With r²SCAN+SOC, we obtain for v_Mo^{0} (next to 8 Mo) in Mo5 Nb1 W2 (space group #139) (32-atom simulation cell) a DOS near E_F (about ±0.4 eV) of 0.567 states/eV per atom.
In experiments on undoped SiO2 (amorphous), the band gap is 8.9 eV (approximate). Calculations on Nb substituting for Si (site 2 of 4) in SiO2 (space group P1) (12.5% Nb) with DD-RSH-CAM (remark: doubtful) yield a calculated maximum gap around the Fermi energy of 6.820 eV.
With SCAN+rVV10, we obtain for the (010) surface of Al3 Ga1 In1 P5 (space group #44) (7.8 Å slab) (remark: doubtful: it includes the strain energy of another functional's geometry) an E_surf of 1.04 J m⁻².
Calculations on Cl1 Nb4 S12 Se11 Sn8 (space group #156) with MS-B86bl yield a DOS near E_F (about ±0.4 eV) of 0.211 states/eV per atom.
Calculations on Pd_Au in L12 AuCu3 (space group #221) (substituted fraction x = 1/8) with DFT-r2SCAN yield an a-axis lattice constant of 3.727 angstrom, a mean distance between the dopant and its 12 nearest neighbours of 2.613 angstrom and a ΔV_atom/V_atom of -0.771 %.
With DFT-PBEsol, we obtain for Al2 Ge2 O8 Sr1 (space group #147) an average volume per atom of 14.6 Å^3/atom.
With DFT-PBEsol, we obtain for the (100) surface of Se3 Sn1 (space group #11) (11.1 Å slab) a calculated E_g (direct) of 0.392 eV.
Calculations on Ba_Y in hexagonal YH3O3 (substituted fraction x = 1/4) with rMGGAC yield a net spin magnetization integrated over the cell of 0.957 μ_B and a largest atomic spin magnetic moment of 0.093 μ_B.
Calculations on Rh_Zr^{0} in Mg1 Rh1 Zn1 Zr1 (space group #216) (32-atom simulation cell) with DFT-r2SCAN yield an average nearest-neighbor outward relaxation at the defect site of -0.131 angstrom and a maximum atomic displacement in the host lattice of 0.213 angstrom.
Calculations on the (110) surface of Cu2 La1 Y1 (space group #225) (7.5 Å slab) with DFT-HSE06 (remark: doubtful) yield a DOS near E_F (about ±0.2 eV) of 0.756 states/eV per atom.
Calculations on Au2 P1 Rb1 Se4 (space group #23) with DFT-HSE06 yield an enthalpy of formation of -0.44 eV per atom.
Calculations on Ba_Sr in Al9 Ca1 Sr2 (space group #166) (substituted fraction x = 1/8) with DFT-r2SCAN yield a substitution energy of 0.28 eV.
Calculations on As1 Ba4 Mg4 O2 P3 (space group #38) with GAM yield an enthalpy of formation of -0.94 eV per atom.
Calculations on the (010) surface of orthorhombic ZnGeN2 (space group #33) (9.6 Å slab) with vdW-DF-cx (remark: doubtful: it includes the strain energy of another functional's geometry) yield an E_surf of 2.04 J m⁻².
With MACE-MPA-0 (machine-learned potential), we obtain for S2 Se2 Zr5 (space group #12) an enthalpy of formation of -1.23 eV per atom.
With DFT-r2SCAN, we obtain for Ge_Ti in cubic Laves phase TiCo2 (substituted fraction x = 1/8) a substitution energy of -1.70 eV.